Simulation summary

gas-phase dissociation CoMe(CO)3 → CoMe(CO)2 + CO by PBE0-D3(BJ)//ωB97X-D3(BJ) (remark: not checked against measurements; the double hybrid and the other functionals disagree; a ground state's spin is unsure) -> bond dissociation energy at 0 K 1.06 eV